{"compound": "lanthanum platinum phosphide La2Pt8P", "space_group": "Amm2", "method": "PET-OMAD-S (machine-learned potential)", "bulk modulus [GPa]": 168}
{"compound": "Fe3Pd3Mn2", "space_group": "Pmmm", "system": "+1.6% biaxial strain in the (001) plane", "method": "PBEsol", "remark": "not the ground state", "density of states within about 0.2 eV of the Fermi level [states/eV per atom]": 1.077, "spin polarisation near the Fermi level [%]": -55.19, "largest spin moment on one atom [μB]": 3.509, "energy relative to the unstrained cell [meV/atom]": 4.111, "mean in-plane stress, positive in tension [GPa]": 2.825}
{"compound": "Y4SeO2", "space_group": "R-3m", "system": "+1% biaxial strain in the (11-20) plane", "method": "r²SCAN", "volume [Å³/atom]": 20}
{"compound": "vanadium tantalum germanide VTaGe", "space_group": "I4/mmm", "method": "MACE-MPA-0 (machine-learned potential)", "remark": "without LO-TO splitting", "highest zone-center phonon frequency [cm-1]": 265}
{"compound": "C16H4Cl4N4", "space_group": "P-1", "system": "-0.5% biaxial strain in the (001) plane", "method": "r²SCAN+D3(BJ)", "longest distance from N to its first shell of neighbours [Å]": 1.382, "strain normal to the (001) plane [%]": 0.947}
{"compound": "Mg-Pd-Ag compound MgPd5Ag2", "space_group": "I4/mmm", "method": "r²SCAN", "density [g/cm³]": 10.28, "mean distance to the nearest neighbour [Å]": 2.777, "lattice constant a [Å]": 3.949, "lattice constant c [Å]": 16.00, "mean distance from the Ag site to its 12 nearest neighbours [Å]": 2.830}
{"compound": "La2PtAuGa4Al8", "space_group": "I4/mmm", "method": "r²SCAN", "calculated band gap [eV]": 0.0}
{"compound": "dibarium ferrite", "space_group": "P4/mmm", "method": "SCAN", "remark": "not the ground state; doubtful: it includes the strain energy of another functional's geometry", "formation energy [eV/atom]": -2.3}